Calculated properties

| compound | space group | case | functional | result | measured |
|---|---|---|---|---|---|
| LiTaO₃ (lithium tantalate) | Cmcm | under biaxial strain of -2% in the (100) plane | PBEsol | a 6.702 Å; lattice parameter b 7.376 Å; unit cell dimension c 5.523 Å; density ρ 5.739 g cm⁻³; mean NN distance 1.883 Å; shortest bond length from Li to its first coordination sphere 1.890 Å | unstrained LiTaO3 (3m, R3c): density 7.45 g/cm³ (single crystal) |
| AuCuAl₄ | Cccm | -2.4% [100] uniaxial strain | PBEsol | a 4.914 Å; lattice parameter b 8.794 Å; unit cell dimension c 8.679 Å; density ρ 6.525 g cm⁻³; mean NN distance 2.570 Å; shortest bond length from Cu to its first coordination sphere 2.457 Å | - |
| Bi4PO4I | C2/m | - | r²SCAN | a 12.87 Å; lattice parameter b 3.879 Å; unit cell dimension c 8.310 Å; density ρ 8.732 g cm⁻³; mean NN distance 2.402 Å; lattice angle β of the conventional cell 104.1 deg | - |
| Sr₈Rh₂Co₃ | P4mm | - | PBE | a 7.396 Å; unit cell dimension c 7.343 Å | - |
| Ga₂Al₂SbAs₃ | Cm | - | PBE | a 13.74 Å; lattice parameter b 4.143 Å; unit cell dimension c 7.173 Å; density ρ 4.461 g cm⁻³; mean NN distance 2.507 Å; lattice angle β of the conventional cell 100.0 deg | - |
| In₂AlAs₃ | I4̄m2 | - | r²SCAN | a 4.213 Å; unit cell dimension c 17.89 Å; density ρ 5.036 g cm⁻³; mean NN distance 2.556 Å; shortest bond length from Al to its first coordination sphere 2.489 Å; maximum distance from Al to its first-shell neighbors 2.489 Å | - |
| Cr₃Co₄CuO₁₂ | Im3̄ | - | PBE+U | a 7.199 Å | - |
| Ga₃Te₂Se | - | isolated sheet | PBE | a 4.040 Å; lattice parameter b 23.47 Å; mean NN distance 2.544 Å; geometric thickness (center to center of the outermost atoms) 5.324 Å; shortest bond length from Se to its first coordination sphere 2.485 Å; maximum distance from Se to its first-shell neighbors 2.557 Å | - |